Crystal, Space group, System, Theory, Remark, Result
TaN, P-6m2, Ag at the N position, PBEsol on r2SCAN geometries, not checked against measurements; may not be converged with the cell's size, "heat of solution of silver (references: bulk Ag, N2) 12.40 eV"
[Co(C2H2O2S)(H2O)4] dissolved in water, -, "octahedral, quartet, ligand bound by 1 carboxyl O and 1 thiol S; ligand, in any protonation state: thioglycolate", B3LYP-D4/C-PCM with 12 explicit outer waters, -, ⟨r(Co–O_carboxyl)⟩ 2.048 Å; mean bond length from Co to the ligand's thiol S 2.437 Å; mean cobalt–oxygen distance for inner-sphere water ligands 2.178 Å; no. of H-bonds donated to outer H₂O 8; number of hydrogen bonds accepted from outer-sphere water molecules 6
2L SnSe2 with antiparallel AbC-AcB stacking order, -, "under a normal load of 8 GPa, stacking sequence read from the bottom, uppercase = anion", rev-vdW-DF2, not checked against measurements; sensitive to the choice of valence shells, interlayer spacing d (between the facing atomic planes) 2.257 Å
silicon-I, -, "zirconium substitutional (Zr_Si), charge state 0, optimized geometry with off-center Zr, 1E20 defects/cc", HSE06 (partly with r2SCAN force constants) + T-matrix and Boltzmann transport, "the same calculation in r2SCAN missed its lab check; from a small supercell, whose images affect the defect strongly", lattice thermal conductivity κL at room temperature in the mass-only approximation for defect scattering 94.6 W/(m K); phonon thermal conductivity at room temperature with defect-induced force-constant changes but no mass difference 81.9 W/(m K)
polar orthorhombic (Pca21) HfO2 with Nd on 6.25% of the cation sites and compensating vacancies on 1.56% of the O sites, -, "(111) film at +2% biaxial strain, one quasi-random Hf30Nd2O63 cell", r2SCAN+rVV10, -, density 10.022 g/cc; ω_eff of the polar phonons 271 cm-1
"ZnO:F (P63mc, [F] = 1.2×10²¹ cm⁻³, 2.78% of O sites)", -, "periodically doped with neutral impurities, r2SCAN cell parameters from before doping, excluding SOC", r2SCAN, not checked against measurements, calculated EC − EV of the undoped host 1.232 eV
the gas-phase reaction BCl2(OSiH3) → BCl2 + OSiH3, -, -, PBE0-D3(BJ), not checked against measurements, ΔH_diss(298 K) of the bond 600.6 kJ/mol; entropy of reaction at 298 K and 1 bar 170 J/(mol K)
nitrogen substituting for oxygen in amorphous indium gallium oxide with In:Ga = 2:1, -, "site: O, original bonds: O–Ga 1.86 Å, O–Ga 1.94 Å, O–In 2.26 Å", HISS, "a learned potential made the glass; not checked against measurements, and a related check on crystals missed; one site in one model", "ΔE for filling V_O with ½N2 (q = 0 → -1, EF = E_CBM, negative if favorable) -1.15 eV; ΔE for filling V_O with ½N2 (q = +2 → -1, EF = E_CBM, negative if favorable) 0.08 eV"
amorphous In-Ga-Zn oxide (In:Ga:Zn = 10:1:1), -, "O atom (bonded to 2 In and 1 Ga at 1.88 to 2.07 Å), defect-free, quenched sample 4", r2SCAN with semicore states, such values missed their lab check; a learned potential made the glass, electric quadrupole coupling constant C_Q of the O-17 nucleus 6.25 MHz
anatase TiO2 co-doped with 1 Al and 1 P on Ti sites per 16 formula units, -, "lowest-energy configuration found, zero stress, space group P1, axes of the ideal anatase cell with a ≤ b", LDA, "not checked against measurements; the cell is polar, so this may be a frozen ferroelectric's response; one mode may be slightly unstable; includes local shifts around the defects", P_ionic from formal oxidation states 10.4 μC/cm2
reaction Ti(CH3CH(CH3)O)4(NH2)* → Ti(CH3CH(CH3)OH)(CH3CH(CH3)O)3(NH)* on N/Ti-terminated TiN(100), -, -, optB88-vdW//rev-vdW-DF2, the same calculation in rev-vdW-DF2 missed its lab check, transition-state energy relative to the adsorbed reactant 1.65 eV
SiH2OCH(CH2N(CH3)2)(CH3)* → SiHOCH(CH2N(CH3)2)(CH3)* + H* on the Si-terminated NiSi2(111) surface, -, -, rev-vdW-DF2, -, "r(Si···H) of the scissile bond in the transition structure 2.10 Å; abs(ν_imag) at the TS, rigid slab 353 cm-1; net Bader charge of the adsorbate at the transition state -0.42 e; zero-point energy correction to the forward activation energy -0.10 eV"